compound  symmetry  case  theory  remark  result
PtBa3  Cmmm  -  r²SCAN+rVV10  -  states at Fermi level 0.73 per eV per atom; unenhanced Sommerfeld coefficient 6.88 mJ/(mol K²)
Ga2Na2GeO6  C2/m  Ga antisite on the Na site, in the growth that favours it most  r²SCAN with HSE06 band edges  further charges may be stable  formation energy with Fermi level in mid gap 1.09 eV
HgNaBF4  C2/m  -  r2SCAN  -  field gradient Vzz (Hg) -13.0 ×10²¹ V/m²; field gradient's asymmetry (Hg) 0.14
ordered Ba0.25Ca0.75Au  P4/mmm  197Au Mössbauer spectrum  r2SCAN  -  quadrupole splitting (Au) 0.83 mm/s; field gradient Vzz (Au) 7.54 ×10²¹ V/m²; field gradient's asymmetry (Au) 0.48
OsRuCsO6  Imma  -  r2SCAN  -  field gradient Vzz (Os) -15.7 ×10²¹ V/m²; field gradient's asymmetry (Os) 0.84; quadrupole coupling size (Os) 327 MHz; highest NQR line (Os) 182 MHz
In2AsP  I-42d  interstitial P  HSE06  -  transition level above valence band (+1/0) 0.79 eV; transition level below conduction band (+1/0) 0.12 eV
TaNiP2  Pnma  holes  r²SCAN + spin-orbit coupling  The undoped crystal's own electrons and holes change the coefficient by 10 μV/K or more up to 10²¹ per cm³ at 300 K, up to 10²¹ at 600 K and up to 10²¹ at 900 K, and the second set's often at heavier doping and lower temperature too. Those values hang on the overlap, and on giving electrons and holes the same relaxation time. r2SCAN can close a real gap  Seebeck coefficient at 300 K (doping 1e+18 per cm³) 9 μV/K; Seebeck coefficient at 300 K (doping 1e+19 per cm³) 9 μV/K; Seebeck coefficient at 300 K (doping 1e+20 per cm³) 9 μV/K; Seebeck coefficient at 300 K (doping 1e+21 per cm³) 2 μV/K
OsAg2NaBr8  P2/m  -  r²SCAN+rVV10  -  field gradient Vzz (Os) 16.1 ×10²¹ V/m²; field gradient's asymmetry (Os) 0.47; quadrupole coupling size (Os) 335 MHz; highest NQR line (Os) 174 MHz
LaTiS3  Pnma  -  r²SCAN shifted to the HSE06 gap  -  direct absorption at 589 nm 22 per μm
Zr2Au2In  P4/mbm  -  r2SCAN  -  quadrupole coupling size (Au) 126 MHz; highest NQR line (Au) 65.9 MHz
BiCrS2  P2/c  -  r2SCAN  -  states at Fermi level 0.12 per eV per atom; unenhanced Sommerfeld coefficient 1.12 mJ/(mol K²)
AuLaSb2  P4/nmm  hole carriers  HSE06 + spin-orbit coupling  -  Seebeck coefficient at 600 K (doping 1e+18 per cm³) -21 μV/K; Seebeck coefficient at 600 K (doping 1e+19 per cm³) -21 μV/K; Seebeck coefficient at 600 K (doping 1e+20 per cm³) -23 μV/K